DFT results

Formula & Symmetry & Functional & Energy of formation [eV/atom] \\
\hline
Li$_2$ZnGeTe$_4$ & I$\bar{4}$2m, tetragonal & r2SCAN & -0.6 \\